* Al diffusion along the (21-31) twin boundary in hcp Ru: r2SCAN (remark: this method missed its lab check) energy of the substitutional Al above the most stable state of Al there 0.00 eV, energy of the pair of substitutional Al and a vacancy on Ru sites above the most stable state of Al there 1.20 eV, energy of the Al interstitial or interstitialcy above the most stable state of Al there 1.10 eV